Computed values

r2SCAN on r2SCAN+rVV10 geometries gives a C atom (bonded to 3 H and O; C-O 1.43 Å; one of 2 alike) of intact adsorbed Hf(OMe)4 on a-SiO2 (4.1 Si-CH3/nm²) (coverage 0.69 per nm²) (remark: one small patch, and a learned potential made the glass) a ground-state QTAIM charge of C of 0.44 e, a q_Bader(C) with the core hole (hole charge included) of -0.61 e and a Bader electrons gained by the adsorbate upon core-hole creation (overestimates the charge transfer) of 0.12.
r2SCAN on r2SCAN+rVV10 geometries predicts that a C atom (in C8H24N4Ta; bonded to 3 H and N, and to Ti of the surface) of reacted Ta(NMe2)5 (split into C8H24N4Ta (on Si and Ti) and C2H6N (on Ti)) on bare C54-TiSi2(001) (coverage 0.64 per nm²) (remark: the thin slab distorts; the surface is metastable, as it has a lower form; other products may be lower) has a ground-state QTAIM charge of C of 0.32 e, a q_Bader(C) with the core hole (hole charge included) of -0.79 e and a Bader electrons gained by the adsorbate upon core-hole creation (overestimates the charge transfer) of 0.62.
r2SCAN on r2SCAN+rVV10 geometries predicts that a C atom (bonded to 3 H and C; one of 3 alike) of intact adsorbed tBuOH on Ru(0001) slab with an ordered (2×2) overlayer of O adatoms in threefold hcp positions (¼ monolayer) (coverage 0.99 per nm²) (remark: the hole is probably overscreened in this small cell) has a q_Bader(C) with the core hole (hole charge included) of -1.10 e and a Bader electrons gained by the adsorbate upon core-hole creation (overestimates the charge transfer) of 0.23.
r2SCAN on r2SCAN+rVV10 geometries gives a C atom (bonded to 2 O and C, and to Ru of the surface) of intact adsorbed acetic acid on bare RuAl(110) surface (coverage 1.00 per nm²) a ground-state QTAIM charge of C of 0.94 e, a q_Bader(C) with the core hole (hole charge included) of -0.01 e and a Bader electrons gained by the adsorbate upon core-hole creation (overestimates the charge transfer) of 0.84.
r2SCAN on r2SCAN+rVV10 geometries gives a C atom (bonded to 2 H, N and C; one of 2 alike) of intact adsorbed SiH3(NEt2) on amorphous Al2O3 with 7.2 OH per nm² (coverage 0.90 per nm²) (remark: one small patch, and a learned potential made the glass; the surface is metastable, as it has a lower form) a ground-state QTAIM charge of C of 0.33 e, a q_Bader(C) with the core hole (hole charge included) of -0.81 e, a Bader electrons gained by the adsorbate upon core-hole creation (overestimates the charge transfer) of 0.10 and a max–min spread in initial-state C 1s chemical shifts among like atoms of 0.10 eV.
DFT-r2SCAN predicts that a carbon interstitial next to a carbon-on-silicon antisite defect in 4H-silicon carbide (space group P6_3mc, hexagonal) (4H polytype, charge +2, on the Si site with 4 C at 1.88 to 1.89 Å) has an avg. Bader charge (2 C sites, 0.7 Å from defect center) of -0.10 e, an avg. Bader charge (4 C sites, 1.8 Å from defect center) of -1.68 e, an avg. Bader charge (2 Si sites, 3.0 Å from defect center) of 2.67 e, an avg. Bader charge (8 Si sites, 3.2 Å from defect center) of 2.74 e, a C Bader charge (one atom, 3.2 Å from the defect center) of -2.73 e and a C Bader charge (one atom, 3.7 Å from the defect center) of -2.74 e.
r2SCAN on r2SCAN+rVV10 geometries predicts that a C atom (bonded to 3 F and C; one of 2 alike) of intact adsorbed hexafluoroacetylacetone (enol) on bare, unpassivated NiSi(010) (space group No. 62, Pnma setting, b shortest) (coverage 0.89 per nm²) (remark: the thin slab distorts; the surface is metastable, as it has a lower form) has a ground-state QTAIM charge of C of 1.88 e, a q_Bader(C) with the core hole (hole charge included) of 0.83 e, a Bader electrons gained by the adsorbate upon core-hole creation (overestimates the charge transfer) of 0.62 and a max–min spread in initial-state C 1s chemical shifts among like atoms of 0.08 eV.
r2SCAN on r2SCAN+rVV10 geometries gives a C atom (bonded to 2 H, N and C) of intact adsorbed BuNH2 on adsorbate-free Cu (111) facet (coverage 1.14 per nm²) a ground-state QTAIM charge of C of 0.33 e.
r2SCAN on r2SCAN+rVV10 geometries gives a C atom (bonded to H, N and 2 C; one of 2 alike) of intact adsorbed SiH3(NiPr2) on Mo(110)-(2×1) with 0.5 ML of O in threefold hollow sites (coverage 0.89 per nm²) (remark: at best metastable, as a reacted form is lower; the hole is probably overscreened in this small cell) a q_Bader(C) with the core hole (hole charge included) of -0.72 e and a Bader electrons gained by the adsorbate upon core-hole creation (overestimates the charge transfer) of 0.29.
r2SCAN on r2SCAN+rVV10 geometries predicts that a C atom (in CO; bonded to O, and to Si of the surface) of reacted Mo(CO)6 (split into C5MoO5 (on Si) and CO (on Si)) on bare Si(100) p(2×2) surface with tilted dimers (coverage 0.85 per nm²) (remark: other products may be lower) has a ground-state QTAIM charge of C of 0.65 e.
r2SCAN on r2SCAN+rVV10 geometries predicts that a C atom (in C2H6Al; bonded to 3 H and Al; one of 2 alike) of the adsorbed product of the step N-H* + AlMe3 → N-AlMe2* + CH4 on (10-10) surface of AlN with one NH2 group bound to each outermost aluminum atom and one hydrogen atom to each outermost nitrogen atom (coverage 1.08 per nm²) (remark: the product may have lower forms) has a ground-state QTAIM charge of C of -0.65 e, a q_Bader(C) with the core hole (hole charge included) of -1.33 e and a Bader electrons gained by the adsorbate upon core-hole creation (overestimates the charge transfer) of 0.14.
r2SCAN on r2SCAN+rVV10 geometries gives a C atom (in CH3O3S; bonded to 3 H and S) of the adsorbed product of the step OH* + MeSO3H → O3SMe* + H2O on (-111)-oriented monoclinic ZrO2 after surface hydroxylation (4.5 × 10¹⁴ OH/cm² in bridging sites) (coverage 0.75 per nm²) (remark: the product may have lower forms) a ground-state QTAIM charge of C of -0.17 e, a q_Bader(C) with the core hole (hole charge included) of -1.20 e and a Bader electrons gained by the adsorbate upon core-hole creation (overestimates the charge transfer) of 0.13.